{"compound": "hexagonal Ti2AlC", "space_group": "No. 194", "system": "Ru diffusion by exchange with a vacancy, occupying the Al lattice site, associated with a missing Al atom", "method": "optB86b-vdW on r2SCAN geometries", "remark": "the same calculation in r2SCAN missed its lab check; a lower path may be missing; diffusion in real samples may be far faster", "activation energy of diffusion with equilibrium vacancies, referenced to bulk Al [eV]": 3.55}
{"compound": "Ta(CH3)Cl(ads) → Ta(CH3)(ads) + Cl(ads) on ε-TaN(10-11) (N termination)", "method": "r2SCAN+rVV10//rev-vdW-DF2", "remark": "the same calculation in rev-vdW-DF2 missed its lab check", "barrier height from the adsorbed reactant to the transition state [eV]": 0.55}
{"compound": "pseudomorphic V on Ir(100)", "method": "rev-vdW-DF2", "remark": "the same calculation in r2SCAN+rVV10 missed its lab check on wetting", "incremental formation energy per atom of layer 1 vs. unstrained bulk metal (negative values indicate wetting) [eV]": -0.41, "energy per unit area to cover the bare substrate with one monolayer taken from the bulk metal [J m-2]": -0.89, "energy per atom for the first ML to go subsurface, under the outermost substrate layer [eV]": -1.05}
{"compound": "the gas-phase dissociation SnCl2(NMe2)2 → SnCl2(NMe2) + NMe2", "method": "ωB97M-V//ωB97X-D3(BJ)", "remark": "not checked against measurements", "bond dissociation energy at 0 K [eV]": 2.14}
{"compound": "a bilayer of WSSe (S-W-Se from the bottom) on MoSe2 midway between AbA BaB and AbA CbC stacking", "system": "sites lettered from the bottom, anions in capitals, strained to a common lattice", "method": "optB86b-vdW", "remark": "not checked against measurements", "change in electrostatic potential from the bottom vacuum to the top vacuum [mV]": 665.2}
{"compound": "isolated slab of 6 cation layers cut parallel to the (-201) plane of β-Ga2O3 (space group C2/m)", "system": "indexed with a = 12.2 Å, b = 3.0 Å, c = 5.8 Å, (2×1) slab, each surface with 1 adsorbed NH3 per 45 Å²", "method": "r2SCAN+rVV10", "remark": "not checked against measurements; sensitive to the arrangement of H", "layer-resolved ECoN, cation layer 1 from the higher-E_vac surface": 4.8, "layer-resolved ECoN, cation layer 2 from the higher-E_vac surface": 4.7, "layer-resolved ECoN, cation layer 3 from the higher-E_vac surface": 4.9, "layer-resolved ECoN, cation layer 4 from the higher-E_vac surface": 4.9, "layer-resolved ECoN, cation layer 5 from the higher-E_vac surface": 4.7, "layer-resolved ECoN, cation layer 6 from the higher-E_vac surface": 4.8}
{"compound": "amorphous In-Zn-O with In:Zn = 1:5", "system": "O atom (bonded to 1 In and 3 Zn; 3.07 Å from the defect) at interstitial H (charge +1; as a hydroxyl; nearest metals Zn at 2.4 Å, Zn at 2.4 Å, Zn at 2.6 Å, Zn at 2.7 Å and Zn at 2.7 Å)", "method": "LAK on r2SCAN geometries", "remark": "such values missed their lab check; a learned potential made the glass", "¹⁷O quadrupolar coupling constant C_Q [MHz]": -1.24}
{"compound": "gaseous TeOF2", "system": "name: difluorooxotellurium", "method": "binary-encounter-Bethe (BEB) theory on Hartree-Fock orbitals with an ωB97M-V threshold", "remark": "not checked against measurements", "k_ion (Maxwellian electrons, k_BT = 2 eV) [m³/s]": 5.2e-17, "k_ion (Maxwellian electrons, k_BT = 3 eV) [m³/s]": 5.7e-16, "k_ion (Maxwellian electrons, k_BT = 5 eV) [m³/s]": 4.9e-15, "k_ion (Maxwellian electrons, k_BT = 10 eV) [m³/s]": 3.3e-14}